Q: What does PET-OMAD-S (machine-learned potential) give for Sc2BN3 (space group C2/m)?
A: The shear modulus (Hill average) is 80.65 GPa and the Young's modulus (Hill average) is 201.5 GPa.

Q: What does CHGNet 0.3.0 (machine-learned potential) give for antifluorite dirubidium selenide (space group Fm-3m)?
A: The shear modulus (Hill average) is 7.30 GPa, the Young's modulus (Hill average) is 19.32 GPa, the elastic constant C11 is 29.72 GPa, the elastic constant C12 is 12.47 GPa, the elastic constant C44 is 6.53 GPa and the Poisson's ratio (Hill average) is 0.323.

Q: What does PET-OMat-S (machine-learned potential) give for monoclinic V$_4$GeSi$_7$ (space group C2)?
A: The shear modulus (Hill average) is 126.5 GPa and the Young's modulus (Hill average) is 302.9 GPa.

Q: What does SevenNet-l3i5 (machine-learned potential) give for Mg2CdZnO4 (space group P4/mmm)?
A: The shear modulus (Hill average) is 68.09 GPa, the Young's modulus (Hill average) is 178.6 GPa, the elastic constant C11 is 234.1 GPa, the elastic constant C12 is 121.1 GPa, the elastic constant C13 is 117.6 GPa and the elastic constant C33 is 241.5 GPa.